Computed values

clean p(2×2)-reconstructed Si0.5Ge0.5(100) surface with asymmetric dimers, O atom (bonded to H and O, and to Si of the surface) of intact adsorbed H2O2, coverage 0.82 per nm² by PBEsol ΔSCF on r2SCAN+rVV10 geometries (remark: one random arrangement of the alloy; at best metastable, as a reacted form is lower; less sure, as electrons probably drifted into a level that the hole pulls down) → core-level O 1s binding energy (from the vacuum level of the adsorbate-free surface, calibrated to one measured line) 539.08 eV
hydroxylated α-Al2O3(0001), with 5.1 terminal OH and 5.1 bridging OH per nm², surface O atom (bonded to Al, and to Hf of the adsorbate; level with the adsorbate-free surface's top heavy atom) beside the adsorbed product of the step O-H* + Hf(NEtMe)4 → O-Hf(NEtMe)3* + HNEtMe, coverage 0.73 per nm² by r2SCAN ΔSCF on r2SCAN+rVV10 geometries (remark: its lab check passed, but had no case like this; the product may have lower forms) → core-level O 1s binding energy (from the vacuum level of the adsorbate-free surface, calibrated to one measured line) 534.97 eV, core-level O 1s binding-energy shift (relative to the substrate's own line) -1.55 eV, initial-state part of the O 1s shift (relative to the substrate's own line) -1.19 eV, final-state (screening) part of the O 1s shift (relative to the substrate's own line) -0.36 eV
bare monoclinic HfO2(-111), surface O atom (bonded to 2 Hf, and to Si of the adsorbate; 0.1 Å above the adsorbate-free surface's top heavy atom; one of 2 alike) beside the adsorbed product of the step SiCl3* → SiCl2* + Cl* (earlier: Si2Cl6 dissociates at its bond to SiCl3; SiCl3 = trichlorosilyl), coverage 0.76 per nm² by PBEsol ΔSCF on r2SCAN+rVV10 geometries (remark: its lab check passed, but had no case like this; the product may have lower forms) → core-level O 1s binding energy (from the vacuum level of the adsorbate-free surface, calibrated to one measured line) 536.85 eV, core-level O 1s binding-energy shift (relative to the substrate's own line) 1.19 eV
hydroxylated monoclinic ZrO2(-111), with 4.5 bridging OH per nm², surface O atom (bonded to H and Zr, and to Si of the adsorbate; 0.4 Å above the adsorbate-free surface's top heavy atom) beside intact adsorbed SiHCl3, coverage 0.75 per nm² by r2SCAN ΔSCF on r2SCAN+rVV10 geometries (remark: its lab check passed, but had no case like this; at best metastable, as a reacted form is lower; a bond of the surface opens) → core-level O 1s binding energy (from the vacuum level of the adsorbate-free surface, calibrated to one measured line) 537.08 eV, core-level O 1s binding-energy shift (relative to the substrate's own line) 2.42 eV, initial-state part of the O 1s shift (relative to the substrate's own line) 1.05 eV, final-state (screening) part of the O 1s shift (relative to the substrate's own line) 1.37 eV
hydroxylated anatase TiO2(001) surface (4.7 terminal OH/nm²), O atom (bonded to C, and to Ti of the surface) of intact adsorbed EtCOOH, coverage 0.78 per nm² by HSE06 ΔSCF on r2SCAN+rVV10 geometries (remark: the real surface's full reconstruction is left out) → core-level O 1s binding energy (from the vacuum level of the adsorbate-free surface, calibrated to one measured line) 537.80 eV, core-level O 1s binding-energy shift (relative to the substrate's own line) 2.05 eV
(101) face of alpha-cristobalite SiO2 carrying 4.9 hydroxyls per square nanometre as single silanols, surface O atom (bonded to Si, and to Hf of the adsorbate; 0.3 Å below the adsorbate-free surface's top heavy atom) beside the adsorbed product of the step O-HfCl3* + AcOH → O-HfCl2(OAc)* + HCl (earlier: HfCl4 binds at O-H and loses Cl as HCl), coverage 0.61 per nm² by r2SCAN ΔSCF on r2SCAN+rVV10 geometries (remark: its lab check passed, but had no case like this; the product may have lower forms) → core-level O 1s binding energy (from the vacuum level of the adsorbate-free surface, calibrated to one measured line) 537.10 eV, core-level O 1s binding-energy shift (relative to the substrate's own line) -0.87 eV, initial-state part of the O 1s shift (relative to the substrate's own line) -0.24 eV, final-state (screening) part of the O 1s shift (relative to the substrate's own line) -0.63 eV
bare bixbyite In2O3(111), surface O atom (bonded to H and 3 In; 0.1 Å above the adsorbate-free surface's top heavy atom) beside reacted HCOOH (split into CHO2 (on In) and H (on O)), coverage 0.56 per nm² by HSE06 ΔSCF on r2SCAN+rVV10 geometries (remark: other products may be lower) → core-level O 1s binding energy (from the vacuum level of the adsorbate-free surface, calibrated to one measured line) 536.99 eV, core-level O 1s binding-energy shift (relative to the substrate's own line) 2.08 eV
hydroxylated w-ZnO(0001) with a bridging OH coverage of 5.6 nm⁻², surface O atom (bonded to 2 H and Zn; donating an H bond to O; 0.6 Å above the adsorbate-free surface's top heavy atom) beside reacted trisilylamine (split into H8NSi3 (on O and Zn) and H (on Zn)), coverage 0.92 per nm² by r2SCAN ΔSCF on r2SCAN+rVV10 geometries (remark: its lab check passed, but had no case like this; the slab has an unscreened polarization field; the slab's own field lowers the top's lines by roughly 0.2 eV against the substrate's; other products may be lower) → core-level O 1s binding energy (from the vacuum level of the adsorbate-free surface, calibrated to one measured line) 536.54 eV, core-level O 1s binding-energy shift (relative to the substrate's own line) 3.26 eV, initial-state part of the O 1s shift (relative to the substrate's own line) 1.37 eV
(010)-oriented β-Ga2O3 with a hydroxylated surface (terminal OH: 5.8 × 10¹⁴ cm⁻², bridging OH: 5.8 × 10¹⁴ cm⁻²), surface O atom (bonded to 2 H and Ga; donating an H bond to Br; 0.2 Å below the adsorbate-free surface's top heavy atom) beside reacted HBr (split into Br (on Ga) and H (on O)), coverage 0.73 per nm² by r2SCAN ΔSCF on r2SCAN+rVV10 geometries (remark: its lab check passed, but had no case like this; other products may be lower) → core-level O 1s binding energy (from the vacuum level of the adsorbate-free surface, calibrated to one measured line) 539.36 eV, core-level O 1s binding-energy shift (relative to the substrate's own line) 3.62 eV, initial-state part of the O 1s shift (relative to the substrate's own line) 2.13 eV, final-state (screening) part of the O 1s shift (relative to the substrate's own line) 1.49 eV
bare Cu2O(111) surface, surface O atom (bonded to 2 Cu, and to C of the adsorbate; 0.1 Å above the adsorbate-free surface's top heavy atom) beside intact adsorbed Mo(CO)6, coverage 0.81 per nm² by PBEsol ΔSCF on r2SCAN+rVV10 geometries (remark: its lab check passed, but had no case like this; another termination may be more stable; the surface is metastable, as it has a lower form; partly dissociated, with a bond stretched by over 18%; includes a rearrangement of the slab; a bond of the surface opens; less sure, as electrons probably drifted into a level that the hole pulls down) → core-level O 1s binding energy (from the vacuum level of the adsorbate-free surface, calibrated to one measured line) 537.07 eV, core-level O 1s binding-energy shift (relative to the substrate's own line) 1.06 eV
non-crystalline InGaZnO4 carrying 6.9 OH per nm² of surface, surface O atom (bonded to Ga and In, and to Zr of the adsorbate; 0.4 Å below the adsorbate-free surface's top heavy atom) beside reacted Zr(NEtMe)4 (turned into C12H33N4Zr (with H from the slab, on Ga and O)), coverage 0.43 per nm² by HSE06 ΔSCF on r2SCAN+rVV10 geometries (remark: its lab check passed, but had no case like this; one small patch, and a learned potential made the glass; the surface is metastable, as it has a lower form; other products may be lower) → core-level O 1s binding energy (from the vacuum level of the adsorbate-free surface, calibrated to one measured line) 534.34 eV, core-level O 1s binding-energy shift (relative to the substrate's own line) -0.19 eV
bare hexagonal La2O3(0001), surface O atom (bonded to H and 3 La; donating an H bond to Br; 0.4 Å above the adsorbate-free surface's top heavy atom) beside reacted HBr (split into Br (on La) and H (on O)), coverage 0.83 per nm² by PBEsol ΔSCF on r2SCAN+rVV10 geometries (remark: its lab check passed, but had no case like this; other products may be lower; a little less sure, as it converged slowly) → core-level O 1s binding energy (from the vacuum level of the adsorbate-free surface, calibrated to one measured line) 535.68 eV
hydroxylated rutile SnO2(110) (OH_t 4.7 nm⁻², OH_br 4.7 nm⁻²), surface O atom (bonded to 2 Sn, and to Al of the adsorbate; 0.7 Å below the adsorbate-free surface's top heavy atom) beside the adsorbed product of the step O-H* + AlMe3 → O-AlMe2* + CH4, coverage 0.78 per nm² by r2SCAN ΔSCF on r2SCAN+rVV10 geometries (remark: its lab check passed, but had no case like this; the product may have lower forms) → core-level O 1s binding energy (from the vacuum level of the adsorbate-free surface, calibrated to one measured line) 536.20 eV, core-level O 1s binding-energy shift (relative to the substrate's own line) 0.20 eV, initial-state part of the O 1s shift (relative to the substrate's own line) -0.14 eV, final-state (screening) part of the O 1s shift (relative to the substrate's own line) 0.34 eV
clean Pt(111) surface, O atom (bonded to H and C; donating an H bond to O) of intact adsorbed acetylacetone (enol), coverage 0.94 per nm² by r2SCAN ΔSCF on r2SCAN+rVV10 geometries (remark: its lab check passed, but had no case like this) → core-level O 1s binding energy (from the Fermi level, calibrated to one measured line) 532.21 eV
O/TiN(111) (1 ML in bulk-continuation N sites, 1/3 of the O present as OH), surface O atom (bonded to 3 Ti; accepting an H bond from N; 0.1 Å below the adsorbate-free surface's top heavy atom) beside reacted HfCp(NMe2)3 (turned into C11H24HfN3 (with H from the slab, with no bond to the surface)), coverage 0.62 per nm² by r2SCAN ΔSCF on r2SCAN+rVV10 geometries (remark: its lab check passed, but had no case like this; an idealized termination; other products may be lower; the hole is probably overscreened in this small cell) → core-level O 1s binding energy (from the Fermi level, calibrated to one measured line) 530.16 eV